Sc₃Se₂S₂ in No. 12, +3% equibiaxial strain in (001) | HSE06 hybrid DFT (remark: without LO-TO splitting) | top zone-centre optical mode: 302 cm⁻¹
ordered In₀.₇₅Al₀.₂₅P₀.₇₅Sb₀.₂₅ in No. 25, +3% (100) biaxial strain, out-of-plane dimension fixed | r2SCAN meta-GGA (remark: without LO-TO splitting) | top zone-centre optical mode: 348 cm⁻¹
NaIn2ClBr2 in I4/mmm | PET-MAD-S 1.6 (machine-learned potential) (remark: without LO-TO splitting) | top zone-centre optical mode: 231 cm⁻¹
BeZn₃Te₄ in No. 215, -3% equibiaxial strain in (001) | DFT (PBEsol) (remark: without LO-TO splitting) | top zone-centre optical mode: 454 cm⁻¹
Ca₂MgPd₂ in No. 71, +1.6% equibiaxial strain in (001) | r2SCAN meta-GGA (remark: without LO-TO splitting) | top zone-centre optical mode: 260 cm⁻¹
GeTe₂ in No. 14, at 6 gigapascals | rVV10 (remark: without LO-TO splitting) | top zone-centre optical mode: 223 cm⁻¹
Sc6AlN7 in Immm, +1.6% biaxial strain in the (001) plane, other dimensions held | HSE06 hybrid DFT (remark: without LO-TO splitting) | top zone-centre optical mode: 712 cm⁻¹
CuHg₂InSe₄ in No. 82 | SevenNet-0 (machine-learned potential) (remark: without LO-TO splitting) | top zone-centre optical mode: 190 cm⁻¹
MnGaSi in No. 139 | DFT (PBEsol) (remark: without LO-TO splitting) | top zone-centre optical mode: 462 cm⁻¹
HfAu₂ in No. 191 | HSE06 hybrid DFT (remark: without LO-TO splitting) | top zone-centre optical mode: 166 cm⁻¹
PoSe2 in C2/m | HSE06+D3 (remark: doubtful: the cell's symmetry or starting geometry may have kept it from a lower structure; without LO-TO splitting) | top zone-centre optical mode: 244 cm⁻¹
MnCo₄Ga₃ in No. 166, -3.6% (0001) biaxial strain, out-of-plane dimension fixed | DFT (PBEsol) (remark: without LO-TO splitting) | top zone-centre optical mode: 319 cm⁻¹
β-W, +2.4% (110) biaxial strain, out-of-plane dimension fixed | MACE-MPA-0 (machine-learned potential) (remark: without LO-TO splitting) | top zone-centre optical mode: 157 cm⁻¹
Sc₂As in No. 129 | HSE06 hybrid DFT (remark: without LO-TO splitting) | top zone-centre optical mode: 318 cm⁻¹
L12 Ni₃Ge in No. 221, uniaxially strained by +1.6% along [111], zero transverse strain | r2SCAN meta-GGA (remark: without LO-TO splitting) | top zone-centre optical mode: 292 cm⁻¹
MgAlSiN₃ in No. 4 | r2SCAN meta-GGA (remark: without LO-TO splitting) | top zone-centre optical mode: 903 cm⁻¹